When R3m InGaZnO₄ with 25% of the Zn atoms replaced by Lu (3.1×10²¹ cm⁻³) (crystalline, Ga and Zn in distinct layers, ordered neutral dopants, lattice constants fixed at pristine r2SCAN values, SOC neglected) is calculated with LAK on r2SCAN geometries (remark: not checked against measurements), the M_rms·V_cell for dopant scattering of electrons (q = 1.12 Å⁻¹, states 2.69 eV from Ec) is 21 eV Å³.
When the gas-phase dissociative ionization e⁻ + Pt(MeCp)Me2 → PtMe2⁺ + MeCp + 2 e⁻ is calculated with r2SCAN-D4//ωB97X-D3(BJ) (remark: not checked against measurements), the 0 K thermochemical threshold energy is 10.57 eV.
We ran harmonic transition-state theory on rev-vdW-DF2 on the surface step Al(C₂H₅)₃* + IrF₆* → Al(C₂H₅)₃F* + IrF₅* on the Al/Ir-terminated (110) face of IrAl (remark: this method missed its lab check on barriers; a bond is so stretched that an adsorbate may be little more than its pieces; the barrier may be far too high, as the path may not begin at the reactant's lowest pose; only an estimate, as no saddle converged) and found that its log10 of the site-normalized backward rate constant in s⁻¹ at unit coverages, 300 °C is -16.5.
We ran r2SCAN+rVV10 on cobalt cluster containing 5 atoms, supported on copper(100) (lowest-lying isomer found, unreacted with the support) (remark: this method missed its lab check) and found that its per-atom dissociation energy of the supported cluster into isolated adatoms is 0.46 eV, its E_detach (one atom to an isolated adatom) is 0.53 eV, its E_bind per atom, free-atom reference (positive = stable) is 3.87 eV and its energy required to break up into separate 3- and 2-atom clusters on the surface is 0.90 eV.
We ran rev-vdW-DF2//r2SCAN+rVV10 on the removal of one surface atom as GaCl3(g) on initially clean amorphous InGaZnO₄ after adsorption of 6.0 HCl/nm² (1.16 nm² supercell) (remark: not checked against measurements; a rebuilt layer, which a real surface needn't reach; an upper bound; one patch of a glass that a learned potential made) and found that its E_removal (easiest site found, any ligands from the surface) is 3.09 eV.
We ran r2SCAN on a germanium vacancy (VGe) in Ge (net magnetization 0 μB (q = 0), 1 μB (q = -1)) (remark: the spin is unsure; the carrier changes its orbital on the way; depends on the cell's size; from an extrapolated curve; such barriers missed their lab check, and real ones can be far lower) and found that its classical e⁻ capture barrier (CCD curve crossing, q_initial = 0) is 0.89 eV.
We ran HSE06 (relaxed in HSE06) on O interstitial in amorphous In-Ga-Zn-O (In:Ga:Zn = 1:1:2) (site hosting a peroxide anion at net defect charge 0, cation–O distances 2.01 Å (Zn) and 2.17 Å (In) for one atom, 1.97 Å (Zn) and 2.29 Å (In) for the other) (remark: a learned potential made the glass; not checked against measurements, and a related check on crystals missed; one site in one model; includes a lasting rearrangement of the glass) and found that its acceptor level (0/-) below Ec is 0.66 eV, its double acceptor level (-/2-) below Ec is 1.25 eV, its transition level (0/2-) above Ev is 1.61 eV, its acceptor level (0/-) above Ev is 1.91 eV and its double acceptor level (-/2-) above Ev is 1.32 eV.
We ran RPBE//r2SCAN+rVV10 on the ligand transfer F* + SiCl2(CH3)2 → Cl* + SiFCl(CH3)2, which hands Cl to a top Ti atom (originally bonded to 4 O and 2 F) on fluorinated anatase TiO2(101), with 10.3 F per nm² (1.16 nm² cell) (remark: r2SCAN+rVV10 missed its lab check on barriers) and found that its barrier height measured from the adsorbed state is 1.77 eV, its transition-state energy relative to the separated reactants is 2.00 eV and its reverse barrier height referenced to the adsorbed products is 0.60 eV.